Relaxed structures from a DFT study of Al on Ga's site next to Be on Ga's site in GaN (P63mc)

They can include metastable forms, forms that only their symmetry keeps from distorting, and reference structures, such as a clean host or a free molecule. Many lattices were held, and may come from another functional. Learned potentials proposed many of the starting structures, and made any amorphous part.

A supercell with the defect (1 Al, 1 Be, 76 Ga and 78 N atoms, charge -1), relaxed in r2SCAN:
156
Lattice="11.1438 -2.7574 5.1846 -1.592 -8.2721 10.3692 6.3679 -5.5148 -10.3692" pbc="T T T"
N 7.957 -6.436 -8.424
Ga 6.371 -7.351 -7.768
N 12.736 -7.356 -5.838
N 6.377 -7.344 -5.815
N 9.542 -7.343 -5.817
N 4.788 -4.593 -5.816
Ga 6.371 -9.183 -5.179
Ga 9.552 -9.18 -5.185
Ga 4.78 -6.431 -5.176
Ga 11.142 -6.433 -5.184
Ga 7.96 -6.401 -5.126
N 6.375 -9.171 -3.228
N 9.548 -9.169 -3.231
N 12.737 -9.19 -3.233
N 15.921 -9.191 -3.233
N 4.776 -6.433 -3.226
N 11.147 -6.435 -3.234
N 7.959 -6.314 -3.186
N 3.21 -3.685 -3.222
N 6.47 -3.735 -3.192
Ga 4.784 -10.098 -2.595
Ga 7.963 -10.101 -2.596
Ga 11.135 -10.097 -2.593
Ga 14.329 -10.11 -2.593
Ga 6.405 -7.303 -2.596
Ga 9.517 -7.3 -2.598
Ga 12.731 -7.348 -2.592
Ga 15.925 -7.35 -2.584
Ga 4.844 -4.589 -2.587
Be 7.953 -4.59 -2.581
N 7.916 -4.57 -0.73
N 6.369 -12.868 -0.644
N 4.777 -10.108 -0.64
N 7.961 -10.112 -0.641
N 11.142 -10.108 -0.637
N 14.329 -10.111 -0.638
N 6.369 -7.354 -0.638
N 12.742 -7.352 -0.636
N 3.187 -7.348 -0.635
N 9.55 -7.346 -0.639
N 4.819 -4.573 -0.62
N 11.136 -4.596 -0.639
N 3.185 -1.838 -0.641
Ga 7.964 -11.951 -0.004
Ga 14.328 -11.951 -0.001
Ga 4.776 -11.948 -0.006
Ga 11.143 -11.949 0.001
Ga 3.185 -9.189 0.002
Ga 6.371 -9.185 -0.001
Ga 9.547 -9.18 -0.002
Ga 12.737 -9.189 0.001
Ga 4.786 -6.423 -0.006
Ga 7.955 -6.38 -0.049
Ga 11.142 -6.432 -0.005
Ga 14.34 -6.437 0.008
Ga 3.205 -3.679 -0.005
Al 6.4 -3.694 -0.049
Ga 9.502 -3.697 -0.049
Ga 1.593 -0.921 -0.005
N 7.96 -11.951 1.946
N 4.775 -11.949 1.945
N 7.962 -6.43 1.933
N 6.373 -3.679 1.875
N 9.55 -3.678 1.931
N 9.549 -14.706 1.954
N 11.14 -11.949 1.956
N 14.327 -11.947 1.954
N 3.178 -9.196 1.957
N 6.366 -9.196 1.956
N 9.548 -9.193 1.955
N 12.737 -9.193 1.956
N 1.587 -6.437 1.956
N 4.774 -6.435 1.953
N 11.154 -6.438 1.953
N 3.183 -3.674 1.953
Ga 6.367 -12.869 2.593
Ga 9.545 -12.867 2.602
Ga 12.734 -12.868 2.593
Ga 4.774 -10.116 2.601
Ga 7.958 -10.118 2.602
Ga 11.142 -10.109 2.594
Ga 14.336 -10.105 2.594
Ga 3.183 -7.356 2.593
Ga 6.375 -7.351 2.581
Ga 12.752 -7.351 2.592
Ga 9.55 -7.348 2.581
Ga 1.592 -4.596 2.593
Ga 4.788 -4.588 2.571
Ga 7.954 -4.591 2.567
Ga 11.139 -4.593 2.578
Ga 6.368 -1.852 2.57
Ga 3.178 -1.833 2.599
N 14.328 -15.626 4.536
N 6.368 -12.868 4.526
N 12.733 -12.865 4.548
N 1.591 -10.111 4.548
N 11.143 -10.11 4.548
N 3.186 -7.357 4.548
N 6.37 -7.353 4.54
N 9.553 -7.355 4.542
N 12.746 -7.351 4.548
N 1.594 -4.595 4.546
N 4.778 -4.59 4.533
N 7.958 -4.593 4.532
N 11.143 -4.596 4.538
N 9.54 -12.863 4.555
N 4.778 -10.122 4.553
N 7.956 -10.122 4.555
Ga 12.734 -14.708 5.18
Ga 4.804 -11.965 5.241
Ga 7.931 -11.965 5.244
Ga 11.133 -11.951 5.192
Ga 3.19 -9.2 5.191
Ga 6.366 -9.195 5.19
Ga 9.544 -9.197 5.189
Ga 12.736 -9.191 5.186
Ga 1.592 -6.435 5.185
Ga 4.778 -6.431 5.178
Ga 7.961 -6.432 5.178
Ga 11.148 -6.435 5.182
Ga 6.368 -3.676 5.182
Ga 9.552 -3.677 5.18
N 12.737 -14.709 7.136
N 11.121 -11.956 7.144
N 3.203 -9.208 7.145
N 6.364 -9.189 7.141
N 9.535 -9.205 7.142
N 1.599 -6.434 7.139
N 4.776 -6.425 7.134
N 7.959 -6.433 7.135
N 11.14 -6.436 7.138
N 7.855 -12.007 7.184
Ga 9.487 -12.864 7.771
Ga 12.72 -12.869 7.778
Ga 4.803 -10.171 7.78
Ga 7.932 -10.164 7.77
Ga 1.603 -10.116 7.774
Ga 11.132 -10.117 7.776
Ga 0.004 -7.353 7.771
Ga 3.194 -7.364 7.773
Ga 6.366 -7.358 7.775
Ga 9.546 -7.363 7.775
N 4.777 -10.158 9.748
N 7.96 -10.107 9.729
N 11.145 -10.11 9.731
N 3.189 -7.361 9.728
N 6.365 -7.355 9.731
N 9.555 -7.351 9.731
Ga 11.133 -11.954 10.364
Ga 3.195 -9.206 10.366
Ga 6.362 -9.202 10.361
Ga 9.546 -9.195 10.365
N 11.149 -11.951 12.321
N 6.368 -9.189 12.319
N 9.556 -9.185 12.321
Ga 7.961 -10.114 12.946
